First-principles data

According to RPBE//rev-vdW-DF2, the reaction CH2C(C)O* → CHC(C)O* + H* on Mo(110) (remark: not checked against measurements) has a reaction energy relative to isolated adsorbed species, without coadsorbate interactions of 0.22 eV.